Simulation summary

We ran PET-OMat-S (machine-learned potential) on Pt5Al (space group Cmmm) and found that its lowest optical phonon frequency at Γ (imaginary shown as negative) is 82.25 1/cm.
When ZrNiSi2 (space group Cmcm) is calculated with MACE-MPA-0 (machine-learned potential), the lowest optical phonon frequency at Γ (imaginary shown as negative) is 85.12 1/cm.